Task: estimate the PBEsol+SOC result for alpha-gadolinium sesquisulfide.
Answer: largest single-site spin moment (m_max) 6.733 Bohr magnetons and largest magnitude of the atomic orbital moment μL 0.032 Bohr magnetons